First-principles data

| Crystal | Symmetry | System | Theory | Result |
|---|---|---|---|---|
| Au$_{6}$PtAg | No. 139 | lattice parameters set to MgPtAu$_{6}$ values | MACE-MPA-0 (machine-learned potential) | elastic constant C44 33.62 GPa; Poisson's ratio (Hill average) 0.410; longitudinal speed of sound in a polycrystal 3.197 km/s; transverse speed of sound in a polycrystal 1.246 km/s; elastic Debye temperature 161.7 K |
| SrHfF6 | R-3 | - | r2SCANh | calculated band gap 9.07 eV |